Tl₃IF₂ (space group P2₁/m)
functional: r2SCAN+rVV10
volume: 27.2 Å³/atom

Sr₂Ag₃Ga₂ (space group Cmcm)
functional: r2SCAN meta-GGA
volume: 24.1 Å³/atom

NaP₂TeO₈ (space group C2/m)
functional: r2SCAN meta-GGA
volume: 13.3 Å³/atom

C₇H₁₄Cl₂N₄O₂Zn (space group P-1)
functional: r2SCAN+rVV10
volume: 10.0 Å³/atom